DFT results

## LiLuS2 (No. 166)
TM results
hole mass (harmonic mean over directions): 0.862 m_e

## Cs2HgSnS4 (C2)
GGA-PBEsol results
hole mass (harmonic mean over directions): 1.739 m_e